Simulation summary

When Co(iPr-dad)2 adsorbed on Si-terminated CoSi2(111) precovered with 0.7 iPr-dad per nm² (1.49 nm² cell, iPr-dad: 1,4-diisopropyl-1,4-diazabutadiene) is calculated with r2SCAN+rVV10//rev-vdW-DF2 (remark: the same calculation in rev-vdW-DF2 missed its lab check on clean surfaces), the adsorption energy E_ads (negative = bound) is -1.42 eV and the ΔE_ads relative to the clean surface (positive = weaker adsorption) is 0.03 eV.
When MoF6 on hydroxylated bixbyite In2O3(111) with 3.4 bridging OH per nm² (coverage 0.56 per nm², intact) is calculated with RPBE-D3//r2SCAN+rVV10 (remark: not checked against measurements; at best metastable, as a reacted form is lower in r2SCAN+rVV10; a bond of the surface opens), the adsorption energy (negative if bound) is -1.21 eV.
When CH3 on Mo(110) with 7.1 preadsorbed CO per nm² (1.12 nm² cell) is calculated with r2SCAN+rVV10//rev-vdW-DF2 (remark: the same calculation in rev-vdW-DF2 missed its lab check on clean surfaces), the adsorption energy E_ads (negative = bound) is -2.24 eV and the ΔE_ads relative to the clean surface (positive = weaker adsorption) is 0.41 eV.
We ran ωB97M-V//r2SCAN+rVV10 on Hf(NMe2)4 adsorbed on GaN(10-10), with one OH on each top Ga and one H on each top N (coverage 1.01 per nm², intact) (remark: not checked against measurements; at best metastable, as a reacted form is lower in r2SCAN+rVV10) and found that its adsorption energy (negative if bound) is -1.52 eV.
We ran RPBE//rev-vdW-DF2 on F adatom on Si-terminated IrSi(011) (b < a < c setting) with 5.1 F nm⁻² preadsorbed (1.57 nm² cell) (remark: the same calculation in rev-vdW-DF2 missed its lab check on clean surfaces; the surface itself rearranges; the layer rearranges into a higher form than its reference, and a lower one may exist; an adsorbed state may be short-lived) and found that its adsorption energy E_ads (negative = bound) is -3.57 eV and its ΔE_ads relative to the clean surface (positive = weaker adsorption) is 1.53 eV.
We ran r2SCAN+rVV10//rev-vdW-DF2 on TiCl4 adsorbed on Al-terminated γ-TiAl(110) precovered with 17.5 Al per nm² (1.37 nm² cell) (remark: the same calculation in rev-vdW-DF2 missed its lab check on clean surfaces; the slab's lower magnetic state isn't used) and found that its adsorption energy E_ads (negative = bound) is -0.85 eV and its ΔE_ads relative to the clean surface (positive = weaker adsorption) is 1.78 eV.
When Ru(PF3)5 on Ru(0001) with 5.7 preadsorbed NH per nm² (1.59 nm² cell) is calculated with RPBE//rev-vdW-DF2 (remark: the same calculation in rev-vdW-DF2 missed its lab check on clean surfaces), the adsorption energy E_ads (negative = bound) is 0.39 eV and the ΔE_ads relative to the clean surface (positive = weaker adsorption) is -0.03 eV.
When H2O2 adsorbed on aminated monoclinic HfO2(001), with 3.8 bridging NH2 and 3.8 bridging OH per nm² (coverage 0.95 per nm², intact) is calculated with RPBE-D3//r2SCAN+rVV10 (remark: not checked against measurements; the surface is metastable, as it has a lower form), the adsorption energy (negative if bound) is -0.74 eV.
We ran HSE06-D3//r2SCAN+rVV10 on acetic acid adsorbed on α-quartz SiO2(0001) with 9.7 F per nm² (coverage 0.70 per nm², intact) (remark: not checked against measurements) and found that its adsorption energy (negative if bound) is -0.37 eV.
We ran r2SCAN+rVV10//rev-vdW-DF2 on SiHCl3 on CoSi(100), Co/Si-terminated, precovered with EtCp at 1.9 nm⁻² (1.56 nm² cell) (remark: the same calculation in rev-vdW-DF2 missed its lab check on clean surfaces; it may split as it lands; the slab's lower magnetic state isn't used) and found that its adsorption energy E_ads (negative = bound) is -0.66 eV.
We ran rev-vdW-DF2 on a CH3 adsorbate on Al-terminated RuAl(100) bearing 14.9 F atoms nm⁻² (1.07 nm² cell) (remark: this method missed its lab check on clean surfaces; the surface itself rearranges) and found that its adsorption energy E_ads (negative = bound) is -0.85 eV and its ΔE_ads relative to the clean surface (positive = weaker adsorption) is 1.50 eV.
When Sc(Me-amd)3 adsorbed on Al/Sc-terminated Al3Sc(111) (Me-amd: N,N'-dimethylacetamidinate) is calculated with RPBE//rev-vdW-DF2 (remark: the same calculation in rev-vdW-DF2 missed its lab check), the adsorption energy E_ads (negative = bound) is 0.24 eV.
When AlF3 adsorbed on Al-terminated Ni2Al3(10-11) is calculated with optB88-vdW//rev-vdW-DF2 (remark: the same calculation in rev-vdW-DF2 missed its lab check), the adsorption energy E_ads (negative = bound) is -2.69 eV and the energy of formation from Al(s), HF(g) and H2(g) is -6.75 eV.
When Hf(NMe2)4 adsorbed on Ge(110), with one H on each top Ge atom (coverage 0.74 per nm², intact) is calculated with r2SCAN+rVV10 (remark: not checked against measurements), the adsorption energy (negative if bound) is -0.58 eV.
We ran rev-vdW-DF2//r2SCAN+rVV10 on InMe3 adsorbed on Si(111), with one OH on each top Si atom (coverage 0.87 per nm², intact) (remark: not checked against measurements; an idealized termination; at best metastable, as a reacted form is lower in r2SCAN+rVV10) and found that its adsorption energy (negative if bound) is -0.69 eV.
We ran r2SCAN+rVV10//rev-vdW-DF2 on O2 adsorbed on the (111) surface of Ir precovered with 2.5 Me-amd per nm² (1.61 nm² cell, Me-amd: N,N'-dimethylacetamidinate) (remark: the same calculation in rev-vdW-DF2 missed its lab check on clean surfaces; an adsorbed state may be short-lived) and found that its adsorption energy E_ads (negative = bound) is -1.86 eV.
When PH3 on amorphous Ta2O5 with 4.7 OH/nm² (coverage 0.79 per nm², intact) is calculated with RPBE-D3//r2SCAN+rVV10 (remark: not checked against measurements; one small patch, and a learned potential made the glass; the surface is metastable, as it has a lower form), the adsorption energy (negative if bound) is -0.53 eV.
When MeOH adsorbed on fluorinated monoclinic ZrO2(001), with 7.5 bridging F per nm² (coverage 0.93 per nm², intact) is calculated with HSE06-D3//r2SCAN+rVV10 (remark: not checked against measurements), the adsorption energy (negative if bound) is -1.34 eV.